First-principles data

formula, space group, system, functional, remark, result
HfC, #225, "Nb impurity, Δμ_i ≤ 0 and vacancy E_f ≥ 0 as the only bounds on the rich limits, no limits from other compounds", r2SCAN, not checked against measurements, "equilibrium E_a for interstitial diffusion from the ground-state site, Hf-rich 11.41 eV; equilibrium E_a for interstitial diffusion from the ground-state site, C-rich 12.85 eV"
"hydroxylated α-cristobalite SiO2(101) (single silanols, 4.9 OH/nm²)", -, "band of the antisymmetric C-H stretch of CH3 bonded to O (6 modes per cell) at the reacting site before the step O-Hf(OMe)3* → O-HfH(OMe)2* + H2C=O (earlier: Hf(OMe)4 monomer binds at O-H and loses OMe as MeOH), in-plane cell area of 1.6 nm²", rev-vdW-DF2, not checked against measurements, absolute IR intensity A per cell (E-field perpendicular to the surface) 39 km/mol
CuCl(110) facet, -, "reaction Cu(CO)2* + Cl* → Cu vacancy + CuCl(CO)2(g) at a top Cu atom (originally bonded to 3 Cl), surface area of 1.60 nm² per cell", r2SCAN+rVV10, "not checked against measurements; a state may be metastable; the whole slab distorted, so it may not be the real surface", E_des(etch product) 1.80 eV
transition state of fluorine in-diffusion at the (111) surface of molybdenum, -, "end states: most stable surface site and most stable subsurface site down to 2.15 Å, moving atom: the most weakly adsorbed of 3 F per cell (5.8 nm⁻²), others remain adsorbed", rev-vdW-DF2, -, maximum host-atom displacement induced by all F atoms in the cell 1.30 Å; energy needed to deform the host lattice to accommodate all F atoms in the cell 3.52 eV